Simulation summary

triclinic ordered Hf₀.₅Zr₀.₅WO₅ in No. 1 by DFT (PBE) (remark: doubtful: it includes the strain energy of another functional's geometry) → mixing enthalpy with respect to Cc ZrWO₅ and Cc HfWO₅ -1.061 meV atom⁻¹